First-principles data

Fe2SrBaO6 (P4/mmm), neutral Sr vacancy, 40-atom supercell | AM05 | DOS within ~0.4 eV of EF: 0.354 states/eV per atom | degree of spin polarisation around EF: -19.61 % | net spin magnetization integrated over the cell: 29.42 Bohr magnetons | largest atomic spin magnetic moment: 2.900 Bohr magnetons
SnGe5Te6 (Cm), Al dopant on a Ge site (site 4 of 5), 1 of 15 replaced | AM05 (remark: doubtful: it includes the strain energy of another functional's geometry) | ΔE_sub: 0.01 eV
CuFrCl3 (C2/c) | HISS | calculated gap between the highest occupied and lowest unoccupied levels: 3.498 eV | largest atomic spin magnetic moment: 0.698 Bohr magnetons
SnCu2LaSb (Cmme), Pd dopant on a Cu site (5-fold site), 1 of 12 replaced | HISS | DOS within ~0.4 eV of EF: 0.142 states/eV per atom